Calculated properties

| formula | symmetry | case | lab value | theory | remark | result |
|---|---|---|---|---|---|---|
| LiAgC2 | P-6m2 | - | - | HSE06+BSE | - | binding energy of the lowest direct exciton 0.446 eV; energy of the lowest bright exciton 2.916 eV; refractive index at 589 nm with excitons 2.440 |
| LiNbPtZn | F-43m | - | - | PET-OMat-S (machine-learned potential) | without LO-TO splitting | top optical phonon 399 cm⁻¹ |
| rhombohedral LaGaO3 | R-3c | +1.8% shear strain between [0001] and [1-100] | unstrained LaGaO3 (orthorhombic perovskite, Pnma): band gap = 4.4 eV | HSE06 | - | calculated smallest direct gap 5.598 eV; energy relative to the unstrained cell 0.956 meV/atom; shear stress 1.474 GPa |
| NaLaTa2O6 | Fm-3m | - | - | PBEsol | - | calculated band gap 0.00 eV |
| AgInPb5 | P4/mmm | - | - | PBEsol | - | density of states within about 0.2 eV of the Fermi level 0.505 states/eV per atom |
| Sr6CTeCl6 | P4/mmm | - | - | WC | - | bulk modulus 35 GPa |
| P2O5 | P63/mmc | - | - | r2SCAN+D3(BJ) | - | mean electron mass 0.54 electron masses |
| Al3Ga3S6TeSe2 | Cm | (001) biaxial strain, ε = +3% | - | LDA | - | mean electron mass 0.23 electron masses |
| ordered CdS0.4Se0.4Te0.2 | C2/m | - | - | PBEsol | - | lattice constant a 13.21 Å; lattice constant b 3.954 Å; lattice constant c 9.820 Å; density 6.806 g/cm³; mean distance to the nearest neighbour 2.708 Å; β of the conventional cell 119.8 ° |
| Co4Ga3Pb | R-3m | - | - | PBEsol | - | bulk modulus 142 GPa |
| TiZnGa | P63/mmc | - | - | r2SCAN | - | bulk modulus 123 GPa |
| TlPb2F5 | I4/mmm | keeping the CsPb2F5 lattice | - | vdW-DF3-opt2 | - | elastic constant C33 22.41 GPa; elastic constant C44 3.52 GPa; Poisson's ratio (Hill average) 0.307 |